[r2SCAN on PBEsol geometries] Al2Y (space group Fd-3m), randomly placed Al atoms on Y sites, 5.9 per 100 lattice sites, or 18% of the Y sites: rough proportion of the projected density of states (PDOS) at the Fermi energy due to yttrium = 75 %, rough proportion of the projected density of states (PDOS) at the Fermi energy due to aluminum = 25 %